Simulation summary

Formula & Symmetry & System & Theory & Remark & Result \\
\hline
amorphous In-Ga-Zn oxide (In:Ga:Zn = 4:2:3) & - & O atom (bonded to 2 In and 1 Zn; 3.06 Å from the defect) at an O vacancy holding two H (charge +2; as one H on metal and a hydroxyl; the missing O was bonded to 4 In; nearest metals In at 2.1 Å, In at 2.3 Å, In at 2.6 Å, In at 2.6 Å and In at 3.3 Å) & r²SCAN & such values missed their lab check; a learned potential made the glass & ¹⁷O quadrupolar coupling constant C_Q 4.00 MHz; η$_{Q}$ 0.50 \\
amorphous oxide with a metal composition of In:Ga:Zn = 2:1:2 & - & O atom (bonded to 2 In and 2 Zn at 1.96 to 2.17 Å), pristine, quenched model 1 & r²SCAN & such values missed their lab check; a learned potential made the glass & ¹⁷O quadrupolar coupling constant C_Q 1.90 MHz; η$_{Q}$ 0.80 \\
vapor-phase elimination of atomic I from NbI$_{4}$ to give NbI$_{3}$ & - & - & CCSD(T)//ωB97X-D3(BJ) & not checked against measurements & BDE at 0 K 2.78 eV \\
gaseous Zn(acac)2(NH3) & - & acac: acetylacetonato & PBE0-D3(BJ) & - & dipole moment 2.42 D; orbital energy of the HOMO -6.15 eV; calculated ΔE$_{HOMO}$-LUMO 5.42 eV; ZPE 690.8 kJ mol⁻¹; standard entropy S° at 298 K 641 J/(mol K); harmonic vibrational frequency of the most intense IR band 1658 cm⁻¹ \\
CaSn$_{3}$ & Pm$\bar{3}$m, No. 221 & cell and coordinates from the r²SCAN meta-GGA & LAK + Boltzmann transport with a constant mean free path & not checked against measurements; the lattice has imaginary phonons at 295 K in one or more functionals & three-axis average of the transverse orbital MR at a field-mean free path product of 100 T nm 6.7 %; three-axis average of the transverse orbital MR at a field-mean free path product of 1000 T nm 120 %; orbital Δρ/ρ (B ∥ I, three-axis average, Bℓ = 100 T nm) 2.4 %; orbital Δρ/ρ (B ∥ I, three-axis average, Bℓ = 1000 T nm) 27 % \\
Ta(CH$_{3}$)$_{3}$Cl$_{2}$* → Ta(CH$_{2}$)(CH$_{3}$)$_{2}$Cl$_{2}$* + H* on the Si-terminated TaSi$_{2}$(10$\bar{1}$2) surface & - & - & rev-vdW-DF2 & the barrier may be too low, as DFT didn't follow the whole path & C-H bond length in the transition state (breaking bond) 1.70 Å; magnitude of the TS imaginary frequency with the slab atoms held fixed 664 cm⁻¹; net QTAIM charge on the adsorbate in the transition state -1.45 e; change in forward activation energy on including zero-point energy -0.15 eV \\
($\bar{1}$11) facet of monoclinic HfO$_{2}$ hydroxylated to 2.3 terminal and 2.3 bridging OH sites per nm² & - & band of the bend of OH bonded to two Hf (the higher in wavenumber of 2 such; one mode per cell) at the reacting site before the step O-H* + ZnEt2 → O-ZnEt* + C2H6, cell area 1.3 nm² & rev-vdW-DF2 & not checked against measurements & infrared intensity per cell for polarization perpendicular to the surface 0.2 km/mol \\
Al(C2H5)3 adsorbed on Al-terminated θ-CuAl2(001) precovered with 1.1 acac per nm² & - & 1.83 nm² cell, acac: acetylacetonate & RPBE//rev-vdW-DF2 & the same calculation in rev-vdW-DF2 missed its lab check on clean surfaces; the surface itself rearranges; it may split as it lands; the clean surface's cell may differ in width & adsorption energy relative to that on the clean surface (positive = destabilized) -0.01 eV \\
glassy InGaZnO$_{4}$ & - & O atom (neighbours Ga at 1.84 Å (which has 4 O), Zn at 1.95 Å (4 O), In at 2.09 Å (5 O); 2.58 Å from the defect) at an O vacancy holding one H (charge +1; as H on metal; the missing O was bonded to 1 In, 1 Ga and 1 Zn; nearest metals Zn at 2.0 Å, Ga at 2.0 Å, In at 2.5 Å, Ga at 2.7 Å and Ga at 3.1 Å) & HSE06 ΔSCF on r2SCAN geometries & not checked against measurements; a learned potential made the glass; without the cell's charged background, about 0.2 eV higher per unit of positive charge & oxygen 1s core-level binding energy minus its mean value in the film without defects 0.46 eV \\
fluorine incorporated in place of oxygen in an amorphous Ga-Zn-O network (Ga-to-Zn ratio of 1 to 5) & - & O site originally coordinated by four Zn atoms at 1.89, 1.94, 1.96 and 2.19 Å & HSE06 (relaxed in HSE06) & a learned potential made the glass; not checked against measurements; one site in one model; the ion has left its site, so it's more like an interstitial near a neutral vacancy & (+/-) thermodynamic transition level below the conduction band edge -0.15 eV \\
Zn-doped wurtzite AlN with 6.25% cation substitution and compensating N vacancies on 2.08% of N sites & - & 0 GPa, Al$_{45}$Zn$_{3}$N$_{47}$ quasirandom supercell, single configuration & r2SCAN+rVV10 & this method missed its lab check & electromechanical coupling factor kt² 7.6 % \\
the gas-phase reaction [GaF3]2 → 2 GaF3 & - & - & a collision-limit estimate on ωB97M-V//PBE0-D3(BJ) & not checked against measurements & log10(k∞,max/s⁻¹) at 200 °C -0.4; log10(k∞,max/s⁻¹) at 300 °C 2.8; log10(k∞,max/s⁻¹) at 400 °C 5.1 \\
bare α-Al2O3(0001) & - & recoil ejection of O from the surface, kick 25° from the outward normal at a random open azimuth to the O atom, which has 3 O-Al bonds to the surface and lies 0.14 Å below the highest atom, 1.37 nm² cell at 0 K & HSE06 on r2SCAN geometries & not checked against measurements & vertical dissociation energy for removing a neutral oxygen atom at fixed geometry 8.97 eV \\
Ru & P63/mmc & jump of one solute Ti atom into a neighboring Ru vacancy, 2.7 Å jump with fractional vector 1, 1, 0 & r2SCAN + a wind-force scattering model & this method missed its lab check; its sign is often wrong in transition metals & electromigration wind-force coefficient K, Z*$_{wind}$ × ρ, with j parallel to the jump vector (negative = force in the direction of electron flow) 77 uOhm cm \\
H-covered 4H-SiC(11-20) & - & reaction CH3(g) + H* → CH4(g) (abstraction by a radical) at a surface Si atom, 1.07 nm² cell & RPBE//r2SCAN+rVV10 & not checked against measurements & adsorption energy before reaction (negative if bound) 0.05 eV; net reaction energy including product desorption, from separated reactants to separated products -0.96 eV; reaction energy excluding product desorption (separated reactants to adsorbed products) -0.91 eV; energy cost of desorbing the gaseous product from the surface -0.06 eV \\
gaseous Ru(chd)(CO) & - & name: carbonyl(1,3-cyclohexadiene)ruthenium & ωB97M-V//ωB97X-D3(BJ) & - & ruthenium 4d content of the orbital containing the added electron in the relaxed negative ion 48 %; carbon 2p content of the orbital containing the added electron in the relaxed negative ion 38 %; oxygen 2p content of the orbital containing the added electron in the relaxed negative ion 5 %; fraction of the relaxed anion's excess-electron orbital outside the occupied free-atom shells 7 %; RMS radius of the excess-electron orbital in the relaxed anion 2.0 Å \\
wurtzite gallium nitride & - & As incorporated on the N sublattice paired with a vacant N site (AsN–VN), charge 0, spin 1/2, about Cs symmetry, nucleus: Ga with 4 N at 1.92 to 1.94 Å, 6.19 Å from the atom with the most spin & PBEsol on HSE06 geometries & the isotropic part lacks core polarization & isotropic hf interaction constant a of ⁶⁹Ga 65.9 MHz; axial hyperfine coupling constant b of ⁶⁹Ga (with A∥ = a + 2b) 5.13 MHz \\
bare copper(111) & - & RuO4 adsorbed on a full inhibitor layer of trichloro(propyl)silane (bound by Si(nPr)Cl3 → SiC3H7Cl2* + Cl*; 2.0 per nm²), 1.48 nm² supercell & transition-state theory on r2SCAN+rVV10 & not checked against measurements; it binds more strongly between the inhibitors; with estimated vibrations & Arrhenius E$_{a}$ for molecular desorption at 250 °C 0.57 eV; log₁₀ of the Arrhenius prefactor for desorption of the intact molecule, in s⁻¹, at 250 °C 15.4; log10 of the molecular desorption rate constant in s⁻¹ at 150 °C 8.6; log10 of the molecular desorption rate constant in s⁻¹ at 250 °C 9.9; log10 of the molecular desorption rate constant in s⁻¹ at 350 °C 10.8 \\
isolated N⁰–In⁰ atom pair & - & most stable electronic state found within the spin-unrestricted approach & scalar-relativistic r2SCAN & - & ⟨S²⟩(R = 1 Å) 0.00; ⟨S²⟩(R = 1.1 Å) 0.00; ⟨S²⟩(R = 1.2 Å) 0.00; ⟨S²⟩(R = 1.3 Å) 0.00; ⟨S²⟩(R = 1.4 Å) 0.00; ⟨S²⟩(R = 1.5 Å) 0.00 \\
first intermediate in the aqueous oxidation of the Si-As bond of Si(OH)3-AsH2 (a cluster model of arsenic-doped silicon) by H2O2 & - & 3 further explicit waters, etchant at 1 mol/L, multistep oxidation; at this point: adduct & ωB97M-V/SMD//B3LYP-D4 & - & Wiberg bond order between the central Si and the leaving As 0.80; intrinsic atomic orbital (IAO) charge on the Si center 1.61 e; partial charge on the leaving arsenic from intrinsic atomic orbital analysis -0.18 e \\
gas-phase dissociative electron attachment e⁻ + AlEt → Al + C2H5⁻ & - & - & ωB97M-V//ωB97X-D3(BJ) & not checked against measurements & thermochemical threshold E$_{th}$(0 K) 3.06 eV \\
the aqueous equilibrium [Fe(H2O)6]³⁺ + C6H4NO2⁻ ⇌ [Fe(C6H4NO2)(H2O)4]²⁺ + 2 H2O & - & ligand, in any protonation state: picolinate & ωB97M-V/SMD//B3LYP-D4 with 12 explicit outer waters & this method missed its lab check; the method's mean absolute error on like measurements is 1.8 log units & base-10 logarithm of the binding constant K at 25 °C 9.2; Δ$_{r}$G° at 25 °C -52.2 kJ mol⁻¹ \\
CrB-type calcium monosilicide & - & (001) surface orientation, in-plane transport direction orthogonal to [100], no grain boundaries, purely diffuse surface scattering & r2SCAN + a Boltzmann size-effect model & not checked against measurements; its bulk resistivity comes from a calculation that missed its lab check & resistivity at 295 K for a film thickness of 5 nm 144 uOhm cm; resistivity at 295 K for a film thickness of 10 nm 106 uOhm cm; resistivity at 295 K for a film thickness of 20 nm 85.1 uOhm cm \\
single O vacancy in the near-interface region of an amorphous Al$_{2}$O$_{3}$/($\bar{2}$01)-oriented β-Ga$_{2}$O$_{3}$ structure & - & site in the amorphous Al$_{2}$O$_{3}$ film, 1.0 Å off interface 2, CN = 3 (Al) & HSE06 & one site in one model; one charge is only metastable; a lower structure may be missing; this method missed its lab check & defect level (+2/0) above E$_{V}$ of a-Al$_{2}$O$_{3}$ 3.83 eV; conduction band minimum of amorphous Al$_{2}$O$_{3}$ minus the (+2/0) charge transition level 1.61 eV \\
Al at the Σ11 (332)[1-10] symmetric tilt grain boundary in bcc Mo & - & most stable site, one solute atom per 0.93 nm² & r²SCAN & - & r$_{min}$(Al–Mo) measured from the solute 2.55 Å; Bader charge of solute Al 1.03 e; Al solute Voronoi volume 15.6 Å³ \\
bixbyite indium oxide & Ia$\bar{3}$, No. 206 & C incorporated on the O sublattice paired with Ga incorporated on the In sublattice (CO–GaIn), charge +2, on the In site with 6 O at 2.13 to 2.23 Å, atom: O with 1 C at 1.28 Å and 2 In at 2.26 to 2.40 Å, 1.3 Å from the defect & r²SCAN & - & QTAIM atomic charge of O in the ground state -1.30 e; Δq$_{Bader}$(O) relative to the pristine bulk -0.01 e \\
wurtzite-structure AlN with 66.7% of its cation sites occupied by Ga & - & 0 GPa, one Ga$_{32}$Al$_{16}$N$_{48}$ quasirandom supercell, lowest of the unconstrained ferroelectric switching paths found, 48 formula units & r²SCAN & not checked against measurements & polarization reversal barrier 107.4 meV per formula unit \\
La- and F-doped o-Hf$_{0.5}$Zr$_{0.5}$O$_{2}$ (Pca2₁), La on 3.12% of cation sites and F on 1.56% of anion sites & - & zero stress, single Zr$_{16}$Hf$_{15}$LaO$_{63}$F SQS, single domain, axis 1 ∥ long axis, axis 3 ∥ P (fluorite reference) & GGA-PBEsol & not checked against measurements & elastic constant C$_{11}$ 360 GPa; elastic constant C$_{22}$ 378 GPa; elastic constant C$_{33}$ 365 GPa; elastic constant C$_{23}$ 129 GPa; elastic constant C$_{13}$ 112 GPa; elastic constant C$_{12}$ 146 GPa \\
the aqueous cleavage of the Si-Si bond of SiF2-Si on an edge of a ten-atom cage cut from silicon and capped with H, as on a (100) face (a cluster model of silicon) by HF2⁻ & - & 3 further explicit waters, etchant at 1 mol/L, associative path & B3LYP-D4/C-PCM & this method missed its lab check; rough, as its top isn't a saddle & ΔG(lower → upper point) at T = 25 °C using the barrier-determining pair from ωB97M-V 58.9 kJ mol⁻¹ \\
Te + Te system (two neutral atoms in free space) & - & most stable electronic state found within the spin-unrestricted approach & scalar-relativistic r2SCAN & - & net number of unpaired spins at a separation of 0.35 Å 2; net number of unpaired spins at a separation of 0.4 Å 2; net number of unpaired spins at a separation of 0.45 Å 2; net number of unpaired spins at a separation of 0.5 Å 2; net number of unpaired spins at a separation of 0.6 Å 2; net number of unpaired spins at a separation of 0.7 Å 4 \\
hydrolysis of the Si–N bond in the silicon nitride cluster model SiH(OH)$_{2}$-NHSiH$_{3}$ by water in aqueous solution & - & associative mechanism in pure water, 3 extra explicit H2O, alternative to the lowest-energy path found & ωB97M-V/SMD//B3LYP-D4 & this method missed its lab check; ωB97M-V's Si-N barriers are far below those from measured etch rates & Gibbs free energy barrier at 25 °C (largest rise from the reactants or any preceding minimum) 86.9 kJ mol⁻¹ \\
fluorite-type cobalt disilicide & Fm$\bar{3}$m, No. 225 & vacancy-mediated As diffusion on the Si sublattice, path: the lowest for long-range travel & GGA-PBEsol & a rival form or path lies close; not checked against measurements & diffusion barrier at -1.5% volume change under isotropic (hydrostatic) strain 1.817 eV; diffusion barrier at +1.5% volume change under isotropic (hydrostatic) strain 1.715 eV; minimum hopping barrier among orientations at ε$_{biaxial}$ = -2% in the (001) plane 1.693 eV; minimum hopping barrier among orientations at ε$_{biaxial}$ = +2% in the (001) plane 1.482 eV; E$_{m}$ under [100] uniaxial stress at -1% strain (most favourable orientation) 1.706 eV; E$_{m}$ under [100] uniaxial stress at +1% strain (most favourable orientation) 1.725 eV \\